First-principles data

Calculations on a Si dangling bond (backed by three Si, a model of the Pb1 centre) near the interface of SiO2 on Si(001) under 1.5% biaxial tension (Si side of interface 1, d = 1.1 Å) with HISS (remark: one site in one model; the same calculation in HSE06 failed its lab check) yield a (+1/0) charge transition level above the Si VBM of 0.12 eV.